Within ωB97M-V without VV10//ωB97X-D3(BJ), gaseous ZrCp(OH)3 (name: (cyclopentadienyl)trihydroxozirconium) is found to have a permanent electric dipole moment of 2.49 D.
Bis(cyclopentadienyl)cobalt adsorbed on a full inhibitor layer of butanethiol (bound by BuSH → C4H9S* + ½ H2; 6.1 per nm²) on bare Cu(111) (1.48 nm² cell) was studied in rev-vdW-DF2//r2SCAN+rVV10 (remark: not checked against measurements), where its adsorption energy of the intact molecule, negative when bound equals -0.32 eV.
a single F atom adsorbed on the S side of free-standing 2H Janus MoSSe monolayer was studied in r2SCAN+rVV10 (remark: not checked against measurements), where its binding energy of the free neutral atom to the sheet (positive if bound) equals 1.45 eV.
Within a collision-limit estimate on ωB97M-V//PBE0-D3(BJ), the gas-phase reaction SiBr → Si + Br (remark: not checked against measurements) is found to have an upper bound on log10(k∞/s⁻¹) at 200 °C of -24.8, an upper bound on log10(k∞/s⁻¹) at 300 °C of -17.9 and an upper bound on log10(k∞/s⁻¹) at 400 °C of -13.1.
A surface C atom (bonded to 3 H, and to F of the adsorbate; 2.0 Å below the adsorbate-free surface's top heavy atom) beside reacted ClF3 (split into ClF (with no bond to the surface), CH3F (with CH3 from the slab, with no bond to the surface) and F (on Si)) on amorphous SiO2 with 4.1 Si-CH3 per nm² (coverage 0.69 per nm²) was studied in HSE06 ΔSCF on r2SCAN+rVV10 geometries (remark: its lab check passed, but had no case like this; one small patch, and a learned potential made the glass; other products may be lower), where its C 1s XPS binding energy referred to the vacuum level of the surface before adsorption and calibrated to a single measured peak equals 291.77 eV.
Mg single atom on freestanding graphene with a one-hexagon pore whose 6 edge atoms are singly passivated by H was studied in r2SCAN+rVV10 (remark: this method missed its lab check), where its binding energy at the most stable site, relative to the free atom (positive = bound) equals 0.22 eV, its ΔETS for atom permeation, referenced to the gas-phase atom equals 1.89 eV, its relative energy of the deepest site (zero: Mg atom in its bulk) equals 1.60 eV, its energy at the through-sheet saddle point with respect to bulk magnesium equals 3.71 eV, its energy at the most stable site relative to an adatom on the pristine sheet equals -0.08 eV and its energy at the through-sheet saddle point with respect to an adatom on the defect-free sheet equals 2.04 eV.
MeSO3H adsorbed on hydroxylated anatase TiO2(001), with 4.7 terminal OH per nm² (coverage 0.78 per nm², intact) was studied in ωB97M-V//r2SCAN+rVV10 (remark: not checked against measurements; the real surface's reconstruction is left out; at best metastable, as a reacted form is lower in r2SCAN+rVV10), where its adsorbate binding energy Eb (more negative = stronger binding) equals -0.95 eV.
Within HSE06, an adatom of Se on the Se face on free-standing monolayer WSSe (Janus 2H) (remark: such sites, shapes and spins missed their lab check) is found to have a net magnetic moment from spin at q = 0 of 0.0 Bohr magnetons and a net magnetic moment from spin at q = -1 of 1 Bohr magnetons.
the aqueous equilibrium [ZrCl3(H2O)4]⁺ + Cl⁻ ⇌ [ZrCl4(H2O)2] + 2 H2O was studied in ωB97M-V/SMD//B3LYP-D4 with 12 explicit outer waters plus a DLPNO-CCSD(T) correction found without them (remark: the same calculation in ωB97M-V/SMD missed its lab check; the method's mean absolute error on like measurements is 2.3 log units), where its log10 of the stability constant at 25 °C equals -3.9.
Within r2SCAN + T-matrix and Boltzmann transport, N on the O site in α-beryllium monoxide (charge -1, no free-carrier scattering, 1e20 defects/cm³) (remark: this method missed its lab check on dopants that give free carriers; the defect's scattering is probably a little low; the change in the bonds probably reaches beyond the atoms calculated) is found to have a mean phonon scattering rate at 3 THz due solely to defect-induced IFC changes of 0.026 ns⁻¹, a mean phonon scattering rate at 4 THz due solely to defect-induced IFC changes of 0.11 ns⁻¹, a mean phonon scattering rate at 6 THz due solely to defect-induced IFC changes of 0.80 ns⁻¹, a mean phonon scattering rate at 8 THz due solely to defect-induced IFC changes of 3.0 ns⁻¹, a mean phonon scattering rate at 12 THz due solely to defect-induced IFC changes of 25 ns⁻¹ and a mean phonon scattering rate at 16 THz due solely to defect-induced IFC changes of 29 ns⁻¹.
The reaction Si-H* + BCl3 → Si-BCl2* + HCl on Si(110), with one H on each top Si atom (1.25 nm² cell, gas at 10 Pa) was studied in transition-state theory on rev-vdW-DF2//r2SCAN+rVV10 (remark: this method missed its lab check on sticking probabilities; with estimated vibrations), where its common logarithm of the net per-site reaction rate in s⁻¹ at 150 °C, competition from other reactions ignored equals -18.6, its common logarithm of the net per-site reaction rate in s⁻¹ at 250 °C, competition from other reactions ignored equals -15.0, its common logarithm of the net per-site reaction rate in s⁻¹ at 350 °C, competition from other reactions ignored equals -12.5 and its common logarithm of the net per-site reaction rate in s⁻¹ at 450 °C, competition from other reactions ignored equals -10.7.
Pca2₁ HfO2 with 6.25% Y on cation sites, compensated by vacancies on 1.56% of O sites ((111) film at -1% biaxial strain, one quasi-random Hf30Y2O63 cell, single domain, axis 1 the long one and 3 along the polarization as counted from fluorite) was studied in PBEsol (remark: not checked against measurements), where its piezoelectric tensor element e33 equals -1.33 C/m², its piezoelectric tensor element e31 equals -1.07 C/m², its piezoelectric tensor element e32 equals -1.32 C/m², its piezoelectric tensor element e15 equals -0.13 C/m² and its piezoelectric tensor element e24 equals 0.68 C/m².